According to LAK on r²SCAN geometries, an O atom (bonded to 1 In and 3 Zn; 3.19 Å from the defect) at an O vacancy holding one H (charge -1; as H on metal; the missing O was bonded to 4 Zn; nearest metals Zn at 1.7 Å, Zn at 1.7 Å, Zn at 1.9 Å, Zn at 2.3 Å and Zn at 3.2 Å) in In-Zn-O in the amorphous phase (In:Zn at. ratio 1:2) (remark: such values missed their lab check; a learned potential made the glass; it may ionize in a larger cell; metals trap two of the electrons, and in HSE06 such forms are almost never as stable as charge +1) has a ¹⁷O quadrupolar coupling constant C_Q of -1.78 MHz.

At the HSE06 on r²SCAN geometries level, an O atom (bonded to 4 In at 2.09 to 2.41 Å) in In-Ga-Zn oxide (amorphous, 4:1:1 metal atomic ratio) (defect-free, quenched sample 6) (remark: such values missed their lab check; a learned potential made the glass) shows a ¹⁷O quadrupolar coupling constant C_Q of -2.66 MHz.

At the r2SCAN level, an O atom (bonded to 1 Ga and 2 Zn; 3.94 Å from the defect) at interstitial H (charge -1; as a hydroxyl; nearest metals Zn at 2.4 Å, Zn at 2.4 Å, Zn at 2.7 Å, Zn at 2.9 Å and Ga at 3.3 Å) in amorphous Ga-Zn oxide (Ga:Zn = 1:2) (remark: such values missed their lab check; a learned potential made the glass; metals trap two of the electrons, and in HSE06 such forms are almost never as stable as charge +1; includes a lasting rearrangement of the glass) shows a ¹⁷O quadrupolar coupling constant C_Q of 5.24 MHz and a ηQ of 0.57.

At the LAK on r²SCAN geometries level, an O atom (bonded to 1 In, 1 Ga and 2 Zn; 2.94 Å from the defect) at an O vacancy (charge +2; the missing O was bonded to 4 Zn; nearest metals Zn at 1.9 Å, Zn at 2.2 Å, Zn at 2.4 Å, Zn at 2.7 Å and Zn at 2.9 Å) in In-Ga-Zn oxide (amorphous, 1:1:2 metal atomic ratio) (remark: such values missed their lab check; a learned potential made the glass) shows a ¹⁷O quadrupolar coupling constant C_Q of -2.95 MHz.